Calculations on an O atom (bonded to 1 In and 2 Zn; 3.42 Å from the defect) at interstitial H (charge -1; as a hydroxyl; nearest metals In at 2.4 Å, In at 2.6 Å, Zn at 2.6 Å, Zn at 2.8 Å and Ga at 2.9 Å) in a-InGaZnO4 obtained at a quenching rate of 270 K ps⁻¹ with LAK on r2SCAN geometries (remark: such values missed their lab check; a learned potential made the glass; it may ionize in a larger cell; metals trap two of the electrons, and in HSE06 such forms are almost never as stable as charge +1; includes a lasting rearrangement of the glass) yield a ¹⁷O C_Q of 2.48 MHz.
With DFT (r2SCAN), we obtain for an O atom (bonded to 1 In and 2 Ga at 1.83 to 2.05 Å) in amorphous indium gallium oxide with an atomic In:Ga ratio of 1:1 (defect-free, quenched sample 8) (remark: such values missed their lab check; a learned potential made the glass) a ¹⁷O C_Q of 4.51 MHz and a η (EFG) of 0.18.
With HSE06 on r2SCAN geometries, we obtain for an O atom (bonded to 2 In and 1 Ga; 3.51 Å from the defect) at an O vacancy (charge 0; the missing O was bonded to 2 In and 2 Ga; nearest metals In at 1.8 Å, Ga at 2.1 Å, Ga at 2.1 Å, In at 2.6 Å and Ga at 3.3 Å) in amorphous indium gallium oxide with an atomic In:Ga ratio of 1:2 (remark: such values missed their lab check; a learned potential made the glass) a ¹⁷O C_Q of 5.50 MHz.
Calculations on an O atom (bonded to 3 Ga and 1 Zn; 2.97 Å from the defect) at an O vacancy (charge 0; the missing O was bonded to 2 Ga; nearest metals Ga at 1.7 Å, Ga at 1.7 Å, Zn at 2.7 Å, Ga at 2.9 Å and Zn at 3.1 Å) in a-In–Ga–Zn–O with cation ratio In:Ga:Zn = 1:4:1 with HSE06 on r2SCAN geometries (remark: such values missed their lab check; a learned potential made the glass) yield a ¹⁷O C_Q of -2.92 MHz.
Calculations on an O atom (bonded to 2 In and 2 Zn; 3.58 Å from the defect) at interstitial H (charge -1; as a hydroxyl; nearest metals Zn at 2.6 Å, Zn at 2.6 Å, Zn at 2.6 Å, Ga at 2.6 Å and Zn at 2.8 Å) in amorphous In-Ga-Zn oxide (In:Ga:Zn = 1:3:6) with LAK on r2SCAN geometries (remark: such values missed their lab check; a learned potential made the glass; it may ionize in a larger cell; metals trap two of the electrons, and in HSE06 such forms are almost never as stable as charge +1; includes a lasting rearrangement of the glass) yield a ¹⁷O C_Q of -1.75 MHz.
Calculations on an O atom (bonded to 4 In; to 3 In without the defect; 2.73 Å from the defect) at an O vacancy holding one H (charge -1; as H on metal; the missing O was bonded to 4 In; nearest metals In at 1.7 Å, In at 2.4 Å, In at 2.4 Å, In at 2.8 Å and Zn at 3.4 Å) in amorphous indium zinc oxide with an atomic In:Zn ratio of 5:1 with DFT (r2SCAN) (remark: such values missed their lab check; a learned potential made the glass; metals trap two of the electrons, and in HSE06 such forms are almost never as stable as charge +1) yield a ¹⁷O C_Q of -2.01 MHz and a η (EFG) of 0.78.
With LAK on r2SCAN geometries, we obtain for an O atom (bonded to 2 In and 1 Ga; 3.15 Å from the defect) at interstitial H (charge -1; as H on metal; nearest metals Zn at 1.7 Å, In at 1.8 Å, In at 2.6 Å, In at 3.3 Å and Ga at 3.7 Å) in a-In–Ga–Zn–O with cation ratio In:Ga:Zn = 3:2:1 (remark: such values missed their lab check; a learned potential made the glass; usually not the lowest form at this charge) a ¹⁷O C_Q of 5.39 MHz.
With HSE06 on r2SCAN geometries, we obtain for an O atom (bonded to 4 In; 3.00 Å from the defect) at interstitial H (charge -1; as a hydroxyl; nearest metals In at 2.5 Å, In at 2.6 Å, In at 2.8 Å, In at 2.9 Å and In at 3.3 Å) in In2O3 (amorphous) (remark: such values missed their lab check; a learned potential made the glass; it may ionize in a larger cell; metals trap two of the electrons, and in HSE06 such forms are almost never as stable as charge +1) a ¹⁷O C_Q of -2.41 MHz.
Calculations on an O atom (bonded to 2 In and 1 Ga at 1.82 to 2.18 Å) in a-In–Ga–Zn–O with cation ratio In:Ga:Zn = 1:2:1 (defect-free, quenched sample 6) with HSE06 on r2SCAN geometries (remark: such values missed their lab check; a learned potential made the glass) yield a ¹⁷O C_Q of 5.52 MHz.
Calculations on an O atom (bonded to 2 Ga and 1 Zn; 3.25 Å from the defect) at interstitial H (charge -1; as a hydroxyl; nearest metals Zn at 2.4 Å, Zn at 2.5 Å, Ga at 2.6 Å, Zn at 2.7 Å and Ga at 2.9 Å) in amorphous gallium zinc oxide with an atomic Ga:Zn ratio of 1:1 with DFT (r2SCAN) (remark: such values missed their lab check; a learned potential made the glass; metals trap two of the electrons) yield a ¹⁷O C_Q of 5.55 MHz and a η (EFG) of 0.23.
Calculations on an O atom (bonded to 4 Zn; 2.69 Å from the defect) at an O vacancy holding one H (charge +1; as H on metal; the missing O was bonded to 5 Zn; nearest metals Zn at 2.1 Å, Zn at 2.1 Å, Zn at 2.4 Å, Zn at 2.4 Å and Zn at 2.8 Å) in amorphous gallium zinc oxide with an atomic Ga:Zn ratio of 1:5 with HSE06 on r2SCAN geometries (remark: such values missed their lab check; a learned potential made the glass) yield a ¹⁷O C_Q of -3.19 MHz.
With LAK on r2SCAN geometries, we obtain for an O atom (bonded to 1 In, 1 Ga and 1 Zn; 2.54 Å from the defect) at an O vacancy holding one H (charge +1; as H on metal; the missing O was bonded to 2 In and 2 Ga; nearest metals Ga at 1.9 Å, Ga at 2.2 Å, In at 2.4 Å, In at 2.4 Å and Zn at 3.5 Å) in a-In–Ga–Zn–O with cation ratio In:Ga:Zn = 2:3:1 (remark: such values missed their lab check; a learned potential made the glass) a ¹⁷O C_Q of 2.56 MHz.
Calculations on an O atom (neighbours In at 2.12 Å (which has 5 O), In at 2.16 Å (5 O), In at 2.20 Å (6 O), In at 2.24 Å (5 O); 2.73 Å from the defect) at an O vacancy holding one H (charge -1; as H on metal; the missing O was bonded to 4 In; nearest metals In at 2.1 Å, In at 2.1 Å, In at 2.5 Å, In at 2.6 Å and In at 2.8 Å) in a-In–Ga–Zn–O with cation ratio In:Ga:Zn = 3:1:1 with LAK on r2SCAN geometries (remark: such values missed their lab check; a learned potential made the glass; it may ionize in a larger cell; metals trap two of the electrons, and in HSE06 such forms are almost never as stable as charge +1) yield a ¹⁷O C_Q of -2.72 MHz and a η (EFG) of 0.48.
With HSE06 on r2SCAN geometries, we obtain for an O atom (bonded to 2 In and 2 Zn; 2.82 Å from the defect) at interstitial H (charge -1; as H on metal; nearest metals In at 1.8 Å, Zn at 1.9 Å, Zn at 2.1 Å, In at 2.9 Å and In at 2.9 Å) in amorphous In-Zn oxide (In:Zn = 1:2) (remark: such values missed their lab check; a learned potential made the glass; usually not the lowest form at this charge) a ¹⁷O C_Q of 2.49 MHz.
Calculations on an O atom (bonded to 2 In and 1 Ga; 2.86 Å from the defect) at interstitial H (charge +1; as a hydroxyl; nearest metals Zn at 2.4 Å, Zn at 2.5 Å, In at 2.6 Å, Ga at 2.6 Å and Ga at 2.8 Å) in a-In–Ga–Zn–O with cation ratio In:Ga:Zn = 4:1:1 with HSE06 on r2SCAN geometries (remark: such values missed their lab check; a learned potential made the glass) yield a ¹⁷O C_Q of 4.50 MHz.
With LAK on r2SCAN geometries, we obtain for an O atom (bonded to 3 Ga; 3.07 Å from the defect) at interstitial H (charge -1; as a hydroxyl; nearest metals Ga at 2.3 Å, Ga at 2.7 Å, Ga at 2.7 Å, Ga at 2.7 Å and In at 2.8 Å) in amorphous indium gallium oxide with an atomic In:Ga ratio of 1:5 (remark: such values missed their lab check; a learned potential made the glass; metals trap two of the electrons, and in HSE06 such forms are almost never as stable as charge +1; includes a lasting rearrangement of the glass) a ¹⁷O C_Q of 5.12 MHz.